formula & symmetry & system & theory & remark & result \\
\hline
β-Si3N4(0001) with NH2 and NH coverages of 6.0 and 6.0 nm⁻² & - & band of the antisymmetric Si-N stretch of NH bonded to two Si (one mode per cell) at the reacting site after the step N-H* + Si(nPr)Cl3 → N-Si(nPr)Cl2* + HCl, 1.5 nm² cell & GGA-PBEsol & such values missed their lab check in r2SCAN+rVV10; the product may have lower forms & harmonic vibrational frequency 992 1/cm \\
Si(001)-2×1 with adsorbed H on all spectator sites & - & band of the Si-Cl stretch of Cl bonded to Si (mixed with the motion of the slab's own bonds; one mode per cell) at the reacting site before the step Cl* + H* → HCl(g) (with one atom from each of two neighbouring top atoms that aren't dimerised (SiH-Cl and GeH-H); each site atom also has an outer H), 2.4 nm² cell & r2SCAN+rVV10 & - & harmonic vibrational frequency 532 1/cm; harmonic wavenumber with deuterium substituted for hydrogen 525 1/cm \\
alpha-cristobalite SiO2 (101) surface carrying 4.9 × 10¹⁴ single silanols/cm² & - & band of the rock of CH3 bonded to C (mixed with the C-C stretch of CH2 bonded to C and Si; skeletal bend at Si bonded to C, two Cl and O; the lower in wavenumber of 2 such; one mode per cell) at the reacting site after the step O-H* + Si(nPr)Cl3 → O-Si(nPr)Cl2* + HCl, 1.6 nm² cell & rev-vdW-DF2 & such values missed their lab check in r2SCAN+rVV10; the product may have lower forms & harmonic vibrational frequency 887 1/cm \\
monoclinic HfO2 & P21/c & Ba on Hf's site next to N on O's site, charge -1, at a 3-fold site of O, C1 symmetry, local vibrational mode: the only one, mainly a stretch of O-N & RPBE at r2SCAN's lattice & its lab check passed, but had no case like this & harmonic frequency 879 1/cm \\